{"compound": "tetragonal MgBeSi2As4", "space_group": "I-4", "method": "perturbation theory (r2SCAN)", "electronic permittivity, as AMSET was given it": 9.4}
{"compound": "orthorhombic Er4O4S3", "space_group": "Amm2", "system": "temperature: 300", "method": "HSE", "lattice thermal conductivity in its best direction at 300 K by the Boltzmann equation in HSE06 [W/(m K)]": 9.09, "mean lattice thermal conductivity with one isotope of each element at 300 K by the Boltzmann equation in HSE06 [W/(m K)]": 6.56, "share of the heat-carrying phonons' scattering that is by four-phonon collisions at 300 K by the Boltzmann equation in HSE06 [%]": 5.9, "free path beyond which half of the heat is carried at 300 K by the Boltzmann equation in HSE06 [nm]": 24.2, "lattice thermal conductivity along a at 300 K by the Boltzmann equation in HSE06 [W/(m K)]": 7.27, "lattice thermal conductivity along b at 300 K by the Boltzmann equation in HSE06 [W/(m K)]": 9.09}
{"compound": "cubic TiV6Ge", "space_group": "Pm-3", "method": "r²SCAN", "bulk modulus [GPa]": 179}
{"compound": "monoclinic Ag2CdGeTe2Se2", "space_group": "C2", "method": "r2SCAN+rVV10", "density [g/cm³]": 5.92, "energy above competing phases [meV/atom]": 34, "cohesive energy [eV/atom]": 3.01}
{"compound": "orthorhombic MgCr2V2Se8", "space_group": "Imm2", "method": "r²SCAN", "volume [Å³/atom]": 21.8}
{"compound": "V4AlSn", "space_group": "P3m1", "method": "r²SCAN", "net magnetic moment [μB/atom]": 0.24}
{"compound": "AlB2-type TiB2", "space_group": "P6/mmm", "method": "r²SCAN", "shear modulus [GPa]": 268, "Young's modulus [GPa]": 599, "lab value": "shear modulus 249 GPa (ceramic), Young's modulus 560 GPa (hexagonal)"}
{"compound": "monoclinic Zr8C3N4", "space_group": "C2/m", "method": "r²SCAN", "product of λ and the phonons' mean square energy in r2SCAN [meV²]": 604, "logarithmic mean energy of the phonons that couple [meV]": 36.3}
{"compound": "monoclinic Mn3Pd7", "space_group": "C2/m", "method": "r2SCAN+rVV10, for the best-conducting or the mean polarisation", "remark": "above a zero of ε1 at 1.80 eV that is too damped to count", "energy of the lowest plasmon for the best-conducting or the mean polarisation [eV]": 8.13}
{"compound": "orthorhombic Rb2Te2", "space_group": "Pbam", "method": "HSEsol", "formation energy [eV/atom]": -0.94}
{"compound": "RuSi2", "space_group": "Cmce", "system": "temperature: 300, mass of: Ru, mass: 90.0", "method": "Boltzmann equation in r2SCAN, with Ru's mass set to 90", "share of the lattice thermal conductivity that is tunnelling between modes at 300 K by the Boltzmann equation in r2SCAN, with one element's mass changed [%]": 2.33, "share of the heat-carrying phonons' scattering that is by four-phonon collisions at 300 K by the Boltzmann equation in r2SCAN, with one element's mass changed [%]": 1.9, "free path beyond which half of the heat is carried at 300 K by the Boltzmann equation in r2SCAN, with one element's mass changed [nm]": 62.9, "lattice thermal conductivity along a at 300 K by the Boltzmann equation in r2SCAN, with one element's mass changed [W/(m K)]": 22.26, "lattice thermal conductivity along b at 300 K by the Boltzmann equation in r2SCAN, with one element's mass changed [W/(m K)]": 20.71, "lattice thermal conductivity along c at 300 K by the Boltzmann equation in r2SCAN, with one element's mass changed [W/(m K)]": 20.06}
{"compound": "infinite-layer barium cuprate", "method": "r2SCAN+U", "density [g/cm³]": 6.38, "energy above competing phases [meV/atom]": 65}
{"compound": "Ti3ZnC2 MAX phase", "system": "element: Zn, at: M", "method": "r2SCAN, harmonic", "lowest optical phonon at Γ (negative if imaginary) by r2SCAN [cm⁻¹]": 55, "highest phonon at Γ without the LO shift by r2SCAN [cm⁻¹]": 665, "lowest phonon among the waves that double the cell (negative if imaginary) by r2SCAN [cm⁻¹]": 34, "most imaginary phonon (negative, or 0 if there is none) by r2SCAN [cm⁻¹]": 0, "top of the phonon spectrum by r2SCAN [cm⁻¹]": 710, "mean phonon frequency by r2SCAN [cm⁻¹]": 362}
{"compound": "BaBi2O6", "space_group": "P-31m", "method": "strained cells' levels (r2SCAN, without spin-orbit coupling)", "electrons' deformation potential [eV]": 4.3}
{"compound": "Y3GaS2", "space_group": "Immm", "method": "Boltzmann equation in r2SCAN", "remark": "without scattering by electrons; metallic, and in good metals electrons carry most of the heat; the lattice part leaves out scattering by electrons, so may be too high", "ratio of the best direction's lattice thermal conductivity to the worst's at 300 K by the Boltzmann equation in r2SCAN": 1.74, "lattice thermal conductivity in its worst direction at 300 K by the Boltzmann equation in r2SCAN [W/(m K)]": 10.60, "mean lattice thermal conductivity in r2SCAN at 300 K [W/(m K)]": 13.8}
{"compound": "tetragonal ZnBeSi2N4 (101) surface", "space_group": "I-4", "method": "r²SCAN", "remark": "may be polar", "surface energy [J/m2]": 3.00}
{"compound": "Pd2Zn", "space_group": "Pnma", "method": "r2SCAN, from the optical spectrum", "plasma energy of the free electrons [eV]": 4.63}
{"compound": "tetragonal Fe2CoAl", "space_group": "P4/nmm", "method": "r2SCAN, with independent particles", "film's extinction coefficient k at 365 nm": 2.93, "film's refractive index n at 365 nm": 2.05}
{"compound": "tetragonal Ba2La2Cu2Ti2O11", "space_group": "P4/mmm", "method": "r²SCAN", "formation energy [eV/atom]": -2.95}
{"compound": "hexagonal RaTaSe3", "space_group": "P63/mmc", "method": "r2SCAN+rVV10, from the Fermi surface", "mean plasma frequency [eV]": 2.05}
{"compound": "monoclinic IrSbSe4", "space_group": "P21/c", "method": "r2SCAN+rVV10", "net magnetic moment [μB/atom]": 0.00}
{"compound": "Li4Ni3Ti3O7(TeO6)(TeO3)", "space_group": "Cm", "method": "HSE", "calculated band gap [eV]": 2.87}
{"compound": "cubic LaPd3Se4", "space_group": "Pm-3n", "method": "r²SCAN", "bulk modulus [GPa]": 92}
{"compound": "tetragonal AgCuHgSnS4", "space_group": "I-4", "system": "temperature: 300", "method": "Boltzmann equation in r2SCAN", "remark": "without scattering by electrons", "mean lattice thermal conductivity in r2SCAN at 300 K [W/(m K)]": 0.791, "lattice thermal conductivity in its worst direction at 300 K by the Boltzmann equation in r2SCAN [W/(m K)]": 0.77, "ratio of the best direction's lattice thermal conductivity to the worst's at 300 K by the Boltzmann equation in r2SCAN": 1.03}